amorphous InGaZnO4 of low density (4.75 g/cm³), interstitial H (charge 0; as a hydroxyl; nearest metals Ga at 2.4 Å, Zn at 2.6 Å, In at 2.7 Å, Ga at 3.2 Å and Zn at 3.2 Å)
functional: r2SCAN meta-GGA
remark: not checked against measurements; a learned potential made the glass; it may ionize in a larger cell
square root of the second central moment of the full EPR spectrum due to In, Ga and H hyperfine interactions: 601.5 mT
rms width of the whole ESR spectrum from In, Ga and H hyperfine coupling with the dominant nucleus omitted: 36.0 mT
PR_spin (fraction of cell, ≈170 atoms): 0.025